DFT results

| Formula | Case | Functional | Remark | Kinetic energy of the scattered Kr [eV] | Reflected Kr energy as a percentage of its incident energy [%] | off-normal exit angle of the reflected Kr projectile [°] | Total scattering angle of reflected Kr with respect to the incident beam direction [°] |
|---|---|---|---|---|---|---|---|
| clean Si(100)-p(2×2) with buckled dimers | one impact of a neutral 25 eV Kr atom, incident along the normal, aimed at a point 0.1 Å from the highest Si atom, on a line that passes 0.10 Å from Si at the top and 1.82 Å from Si 1.4 Å below the top, slab at 0 K | r²SCAN molecular dynamics | not checked against measurements; one trajectory, not a mean | 2.33 | 9.3 | 14 | 166 |